DFT results

We ran DFT-HSE06 on a substitutional Cl impurity (ClC) in cubic diamond (C) (charge 0, spin 3/2, about C2v symmetry, nucleus: Cl with 4 C at 1.72 to 2.05 Å, part of the defect, 2.05 Å from the atom with the most spin) (remark: the ground state is unsure; the isotropic part lacks core polarization; in a test radical the isotropic part was over 25% off the all-electron value) and found that its chlorine-35 hyperfine interaction principal value closest to zero is 335 MHz, its ³⁵Cl HFC tensor principal component (intermediate in magnitude) is 380 MHz and its ³⁵Cl HFC tensor principal component (largest in magnitude) is 388 MHz.
We ran r2SCAN+rVV10 on Sc-doped wurtzite AlN with Sc on 25% of cation sites ((0001) film, -2% biaxial strain, one Al36Sc12N48 SQS) and found that its mean Z*_⊥(Al), perpendicular to c is 2.60 e, its mean Z*_zz of Al (z ∥ c) is 2.71 e, its mean Z*_⊥(Sc), perpendicular to c is 3.01 e, its mean Z*_zz of Sc (z ∥ c) is 3.18 e, its mean Z*_⊥(N), perpendicular to c is -2.70 e and its mean Z*_zz of N (z ∥ c) is -2.83 e.
We ran ωB97M-V//ωB97X-D3(BJ) on the reaction MnI(CO)2(g) + e⁻ → Mn(CO)2⁻(g) + I(g) (remark: not checked against measurements; a ground state's spin is unsure; spin-contaminated) and found that its thermodynamic threshold energy at 0 K is 2.53 eV.
We ran r2SCAN-D4/SMD//B3LYP-D4 on the aqueous oxidation of the Si-Si bond of Si(SiH3)(OH)2-SiH3 (a cluster model of silicon) by H2O2 (3 further explicit waters, etchant at 1 mol/L, multistep oxidation) (remark: this method missed its lab check; in ωB97M-V/SMD it lies below a neighboring minimum, so is no barrier from that side) and found that its G_rel of the Si–O bond-forming, H-transfer transition state TS1 (25 °C, zero at separated reactants) is 53.3 kJ/mol.